{"formula": "cubic Al₂RhLi", "sg": "Fm3̄m, no. 225", "xc": "DFT (PBE)", "DOS near EF (about ±0.2 eV) [states/eV per atom]": 0.375, "average band velocity magnitude at EF [10⁵ m/s]": 8.147}